First-principles data

When tricarbonyl(trimethylenemethane)ruthenium adsorbed on a full inhibitor layer of trimethoxy(phenyl)silane (bound by SiPh(OMe)3 + H* → SiC8H11O2* + CH4O; 2.1 per nm²) on amorphous SiO2 with 4.1 OH per nm² (1.45 nm² cell) is calculated with transition-state theory on optB88-vdW//r2SCAN+rVV10 (remark: not checked against measurements; one patch of a glass that a learned potential made; the slab has a lower form; with estimated vibrations), the Arrhenius E_des for intact molecular desorption at 250 °C is 0.73 eV, the lg(k_des/s⁻¹), molecular desorption, T = 150 °C is 8.8, the lg(k_des/s⁻¹), molecular desorption, T = 250 °C is 10.5 and the lg(k_des/s⁻¹), molecular desorption, T = 350 °C is 11.6.